Formula	Case	Theory	Remark	Result
self-standing TiO₂(010) film of 7 cationic layers derived from the bulk brookite structure	indices based on a 9.2 × 5.4 × 5.1 Å unit cell, bare surfaces	r2SCAN+rVV10	this method missed its lab check	cation layer 1–2 spacing change vs. bulk (layer 1 at surface, avg. of both sides) -1.0 %; cation layer 2–3 spacing change vs. bulk (layer 1 at surface, avg. of both sides) 0.0 %; cation layer 3–4 spacing change vs. bulk (layer 1 at surface, avg. of both sides) 0.0 %
m-Hf₀.₅Zr₀.₅O₂ (-101) slab in vacuum (P21/c, 12 cation layers)	layered order with Hf and Zr each on every other plane, no surface passivation	r2SCAN+rVV10	this method missed its lab check	cation layer 1–2 spacing change vs. bulk (layer 1 at surface, avg. of both sides) -9.6 %; cation layer 2–3 spacing change vs. bulk (layer 1 at surface, avg. of both sides) -1.6 %; cation layer 3–4 spacing change vs. bulk (layer 1 at surface, avg. of both sides) 1.0 %; cation layer 4–5 spacing change vs. bulk (layer 1 at surface, avg. of both sides) -0.8 %; cation layer 5–6 spacing change vs. bulk (layer 1 at surface, avg. of both sides) -0.2 %; cation layer 6–7 spacing change vs. bulk (layer 1 at surface, avg. of both sides) 0.1 %
vacuum-separated HfO₂ (100) slab containing 8 cation planes and constructed from the tetragonal structure (space group P42/nmc)	hkl in the 3.6 × 3.6 × 5.2 Å cell setting, 1 H₂O/37 Å² adsorbed on each face	r2SCAN+rVV10	not checked against measurements; it may have no barrier to the lower form; sensitive to the arrangement of H; only metastable	Δd_1,2/d_bulk (cation layers counted from the higher-vacuum-level face) -8.7 %; Δd_2,3/d_bulk (cation layers counted from the higher-vacuum-level face) 4.3 %; Δd_3,4/d_bulk (cation layers counted from the higher-vacuum-level face) -1.5 %; Δd_4,5/d_bulk (cation layers counted from the higher-vacuum-level face) 2.7 %; Δd_5,6/d_bulk (cation layers counted from the higher-vacuum-level face) -4.8 %; Δd_6,7/d_bulk (cation layers counted from the higher-vacuum-level face) 12.4 %
a free-standing (001) film of 6 cation layers cut from polar orthorhombic (Pca21) ZrO2	polar axis c, at -3% biaxial strain, with 1 × (OH⁻ added on the positive face and H⁺ added on the negative face) per 25 Å² cell	r2SCAN+rVV10	not checked against measurements	cation layer 1–2 spacing change vs. bulk (layer 1 at the positive polar face) -2.9 %; cation layer 2–3 spacing change vs. bulk (layer 1 at the positive polar face) -0.1 %; cation layer 3–4 spacing change vs. bulk (layer 1 at the positive polar face) -0.2 %; cation layer 4–5 spacing change vs. bulk (layer 1 at the positive polar face) 0.3 %; cation layer 5–6 spacing change vs. bulk (layer 1 at the positive polar face) -0.6 %
unsupported 4-cation-layer slab model of the rutile (P42/mnm) SnO₂ (100) surface	bare surfaces	r2SCAN+rVV10	this method missed its lab check	cation layer 1–2 spacing change vs. bulk (layer 1 at surface, avg. of both sides) 1.1 %; cation layer 2–3 spacing change vs. bulk (layer 1 at surface, avg. of both sides) 0.1 %
unsupported (11-20) nanosheet of 6 cation layers taken from the wurtzite polymorph of ZnO (P6_3mc)	bare surfaces	r2SCAN+rVV10	this method missed its lab check	cation layer 1–2 spacing change vs. bulk (layer 1 at surface, avg. of both sides) -17.9 %; cation layer 2–3 spacing change vs. bulk (layer 1 at surface, avg. of both sides) 5.4 %; cation layer 3–4 spacing change vs. bulk (layer 1 at surface, avg. of both sides) -3.6 %